Crystal, Symmetry, Method, Remark, ν of the most intense IR absorption [cm-1]
Sr2MnSbO6, I4/m, r²SCAN, with a line 82% as strong at 296 cm⁻¹, 622
MgSn2O5, Cmcm, r²SCAN, with a line 88% as strong at 602 cm⁻¹, 412